[HSE06] TiVO4, (010) slab, about 8 Å thick ({100} on the underlying tetragonal axes): largest local spin magnetic moment μ_spin = 0.829 μB
[r2SCAN] ZrMoGe(1 0 0) surface [Pnma, #62], 14.0 Å film: surface formation energy = 2.77 J/m²
[r2SCAN+D4] potassium hexabromotellurate [P2_1/c, #14], S_Br (site 2 of 3), 1 in 24 (remark: doubtful: it includes the strain energy of another functional's geometry): energy of substitution = 2.18 eV
[r2SCAN] MoNi2Zn [P4/mmm], (110) surface, 5.6 Å film: work function Φ = 4.56 eV
[PBEsol] CuNi2Au3Ag3In6 [R3, #146]: D(E) averaged from about 0.4 eV below to about 0.4 eV above EF = 0.405 states/eV per atom, mixing energy relative to NiAuAgIn2 and CuAuAgIn2 in the P3m1 structure = -2.485 meV/atom
[TM] IrCo2 [C2/m, #12]: D(E) averaged from about 0.2 eV below to about 0.2 eV above EF = 1.096 states/eV per atom, near-EF spin polarization = -19.48 %, largest local spin magnetic moment μ_spin = 1.830 μB
[HSE06] InMnI3 [C2/m, #12] (remark: not the ground state): calculated E_gap = 2.83 eV
[PBEsol] ScHf4Zn5(1 0 1) surface [P4/mmm, #123], 9.6 Å film: surface formation energy = 2.04 J/m²